Crystal & Symmetry & Case & Functional & Remark & Result \\
\hline
LuTaO4 & I41/a & - & GAM & doubtful & mean electron mass 2.43 electron masses \\
monoclinic Pt$_{4}$Al$_{3}$Ge & No. 6 & - & DFT-PBEsol & - & density of states within about 0.4 eV of the Fermi level 0.345 states/eV per atom; highest zone-centre vibration of the computed cell 346.7 cm⁻¹ \\
tetragonal MgSrZn$_{2}$O$_{4}$ & No. 121 & - & SevenNet-l3i5 (machine-learned potential) & - & lowest optical phonon at the zone centre (negative if imaginary) 128.3 cm⁻¹ \\
trigonal WSSe & No. 164 & -1.6% (0001) biaxial strain & rev-vdW-DF2 & - & volume 19 Å³ per atom \\
monoclinic Sc$_{5}$GaN$_{6}$ & No. 8 & - & DFT (r2SCAN) & doubtful & hole mass (harmonic mean over directions) 2.729 m_e \\
trigonal FeGa$_{2}$O$_{4}$ & No. 164 & - & rVV10 & - & net moment 0.6 μB per atom \\
rhombohedral KTlPb$_{2}$Br$_{6}$ & No. 146 & - & AM05 & doubtful: it includes the strain energy of another functional's geometry & energy of formation -1.1 eV per atom \\
tetragonal CuAu$_{2}$SbSe$_{4}$ & No. 82 & - & DFT (r2SCAN) & - & volume 25 Å³ per atom \\
tetragonal CsMgTlF$_{4}$ & No. 107 & - & vdW-DF-cx & - & lowest optical phonon at the zone centre (negative if imaginary) 48.68 cm⁻¹ \\
cubic MgZnGa$_{4}$O$_{8}$ & No. 216 & - & MN12-L & - & mean electron mass 0.27 electron masses \\
orthorhombic Mg$_{3}$HfTi$_{2}$Zr$_{3}$Pd$_{3}$ & No. 35 & - & hybrid DFT (HSE06) & - & calculated band gap 0.0 eV \\
cubic CdLa$_{3}$O & No. 221 & +2% axial strain along [110] at fixed cross-section & DFT-PBEsol & without LO-TO splitting & top optical phonon 354 cm⁻¹ \\